Calculated properties

With PBEsol, we obtain for tetragonal Pt<sub>4</sub>Ni<sub>3</sub>Sn [I4/mmm] (FM state) an E<sub>form</sub> of -0.2 eV/atom.